DFT results

compound; system; functional; remark; shortest bond length Al-O [Å]; longest bond length Al-O [Å]; bond length Al-Cl (to the adsorbate) [Å]
a-Al2O3 with OH coverage of 7.2 nm⁻²; "surface Al atom (bonded to 5 O, and to Cl of the adsorbate; 2.0 Å below the adsorbate-free surface's top heavy atom) beside the adsorbed product of the step O-H* + HfCl4 → O-HfCl3* + HCl, coverage 0.90 per nm²"; r2SCAN+rVV10; "one small patch, and a learned potential made the glass; the surface is metastable, as it has a lower form; the product may have lower forms"; 1.86; 2.06; 2.36